First-principles data

Ag2OF2 (C2/m); DFT (r2SCAN); Vzz at the O nucleus 17.7 ×10²¹ V/m²; asymmetry parameter η of the O EFG tensor 0.26; modulus of the oxygen nuclear quadrupole coupling e²Qq/h 10.9 MHz; position of the highest-frequency peak in the oxygen NQR spectrum 3.24 MHz
monoclinic HfTiRh2Bi2 (Pm); hybrid DFT (HSE06); calculated bandgap energy 1.24 eV
monoclinic HfNbCoSi2 (C2/m); DFT (r2SCAN); average partial charge on hafnium by Bader partitioning 1.59 e; average partial charge on niobium by Bader partitioning 0.92 e; average partial charge on cobalt by Bader partitioning -0.83 e; average partial charge on silicon by Bader partitioning -0.84 e
triclinic S4At2O15 (P1); r2SCAN+rVV10; S 3p PDOS per atom integrated over occupied states 1.3; mean energy of the filled sulfur 3p states measured from the valence band edge -6.76 eV; At 6p PDOS per atom integrated over occupied states 3.2; mean energy of the filled astatine 6p states measured from the valence band edge -2.98 eV; O 2p PDOS per atom integrated over occupied states 4.8; mean energy of the filled oxygen 2p states measured from the valence band edge -3.61 eV
monoclinic Ce2NbReN6 (P21/c); DFT (r2SCAN); imaginary part of the dielectric constant due to interband transitions at 3 eV 12; imaginary part of the dielectric constant due to interband transitions at 5 eV 7.6
CsTl(SeO4)2 (R-3); DFT (r2SCAN); Vzz at the Cs nucleus 7.29 ×10²¹ V/m²; asymmetry parameter η of the Cs EFG tensor 0.00; modulus of the cesium nuclear quadrupole coupling e²Qq/h 0.605 MHz; position of the highest-frequency peak in the cesium NQR spectrum 0.130 MHz; Vzz at the Tl nucleus -3.95 ×10²¹ V/m²; asymmetry parameter η of the Tl EFG tensor 0.00
monoclinic Cs2OsH7 (C2/c); DFT (r2SCAN); magnetic moment 0.00 μB per atom
CrNiIr2 (P4/mmm); DFT (r2SCAN); magnetic moment 0.39 μB per atom